Calculated properties

compound & space group & case & functional & remark & result \\
\hline
Hf2TaS4Se2 & C2/m & sheet, 2 layers & r2SCAN+SOC & - & work function φ 5.20 eV \\
rhombohedral Mn$_2$AuC & R$\bar{3}$m & - & OFR2 & doubtful: it includes the strain energy of another functional's geometry & formation enthalpy -0.12 eV per atom \\
orthorhombic MgCoAs(110) slab & Pnma & 5.0 Å thick film & PBEsol+DMFT & - & highest long-lived on-site d-electron moment in the paramagnetic (PM) phase 0.847 μB; largest instantaneous d-shell magnetic moment 1.536 μB; quasiparticle mass renormalisation 2.276 \\
cubic Zr$_3$Ag & Pm$\bar{3}$n & Pd substituting for Ag, 12.5% Pd-doped & HSE12s & - & near-Fermi-level density of states (DOS, window half-width ≈ 0.4 eV) 0.899 states/eV per atom \\
tetragonal ordered Ba$_{0.5}$Ca$_{0.5}$(101) slab & P4/nmm & 8.3 Å thick film & r²SCAN & - & surface energy γ 0.44 J/m² \\
monoclinic YLuBiSbO$_8$ & C2 & - & mBJ & doubtful & harmonic mean of the directional hole effective masses 5.001 m_0 \\
trigonal ordered Hf$_{0.5}$Ti$_{1.5}$Al & P$\bar{3}$m1 & - & r²SCAN & - & a-axis lattice constant 4.599 Å; c-axis length 5.658 Å \\
tetragonal RuNi$_2$Ga$_3$(101) slab & P4/mmm & 8.4 Å thick film & r²SCAN & - & nearest-neighbor distance averaged over all atoms 2.439 Å; extent of the slab's atomic coordinates along the surface normal 7.292 Å; shortest interatomic distance d$_{min}$ 2.349 Å \\
hexagonal NaAgF$_2$ & P6$_3$/mmc & - & HSE & - & computed largest gap near E$_F$ 3.462 eV; computed E$_{LUMO}$ − E$_{HOMO}$ 3.462 eV \\
tetragonal Pt$_2$Pd$_3$Cu(110) slab & P4/mmm & 5.8 Å thick film & HSEsol & - & work function φ 5.33 eV \\
tetragonal BaBiS$_2$F(100) slab & P4/nmm & 8.4 Å thick film & SevenNet-l3i5 (machine-learned potential) & - & surface energy γ 0.27 J/m² \\
α-Cs2CdI4 & P21/m & neutral I vacancy (5-fold site), 28-atom cell & GGA-PBEsol & - & mean radial displacement of the defect's first coordination shell (positive outward) 1.438 Å; largest host-atom relaxation distance 1.448 Å \\
tetragonal ScRh$_4$(110) slab & I4/m & 12.9 Å thick film & PET-MAD-S 1.6 (machine-learned potential) & - & surface energy γ 2.65 J/m² \\
Hf5NbN6 & P-6m2 & neutral H interstitial, 48-atom cell & MS-PBEl & - & near-Fermi-level density of states (DOS, window half-width ≈ 0.4 eV) 0.234 states/eV per atom \\
Ba4Rh2AuZn & P-6m2 & - & DFT-LDA & - & near-Fermi-level density of states (DOS, window half-width ≈ 0.2 eV) 0.796 states/eV per atom \\
monoclinic Sr$_2$In$_2$O$_5$ & C2/m & - & HSE & - & shortest interatomic distance d$_{min}$ 2.124 Å \\